* Zr2VRu3Si3 (#38), uniaxial [001] strain of +1.5%: SevenNet-0 (machine-learned potential) volume 15.4 Å³ per atom
* HfZrTiN3 (#156), +1.6% biaxial strain parallel to (0001): LDA volume 10.9 Å³ per atom